{"formula": "orthorhombic W2MoSi6", "sg": "Fmmm", "case": "(001)-oriented surface, 20.4 Å film", "xc": "rVV10", "work function [eV]": 4.46}
{"formula": "monoclinic TiSn3S7Se", "sg": "Cm", "case": "neutral tin vacancy defect (Vac_{Sn}) (next to 6 S), 24-atom cell, from the pure elements", "xc": "PET-OMAD-S+D3(BJ) (machine-learned potential)", "formation energy [eV]": 2.75}